Simulation summary

At the DFT (r2SCAN) level, the negative Frank partial dislocation in silicon carbide (space group #216) (partial with b = 1/3⟨111⟩ bounding a (111) stacking fault, ξ ∥ ⟨110⟩, lowest-energy core of those found, dipole supercell with cores 13 Å apart) (remark: not checked against measurements) shows a (ΔV/V_bulk)_min of the atomic Voronoi cells at the C core of -8.9 % and a max. ΔV/V_bulk of the atomic Voronoi cells at the C core of 20.8 %.